Computed values

Formula  Space group  Case  Theory  Result
Cd2 S5 Se3 Zn6  P3m1  neutral antisite selenium on the sulfur sublattice (Se<sub>S</sub>) (site 2 of 5), cell size N<sub>atoms</sub> = 48  DD-RSH-CAM  calculated largest energy gap near the Fermi level 2.344 eV; calculated energy of the lowest unoccupied state relative to the highest occupied state 2.344 eV
C2 N2 Nb1 Ta3  P-6m2  -  PET-OMat-S (machine-learned potential)  G<sub>VRH</sub> 166.9 GPa; VRH-averaged elastic modulus E 422.2 GPa; elastic tensor component C<sub>11</sub> 519.8 GPa; elastic tensor component C<sub>12</sub> 165.4 GPa; elastic tensor component C<sub>13</sub> 166.4 GPa; elastic tensor component C<sub>33</sub> 671.7 GPa
Ga4 S2 Se1 Te1  -  neutral gallium monovacancy (V<sub>Ga</sub>) (next to 1 Ga, 2 S and 1 Te) in a sheet, cell size N<sub>atoms</sub> = 32  PBEsol  work function 5.51 eV
Cu4 Sn2 Sr1  I4/mcm  -  r2SCAN  electronic DOS in a window of about ±0.4 eV centered on the Fermi energy 0.274 states/eV per atom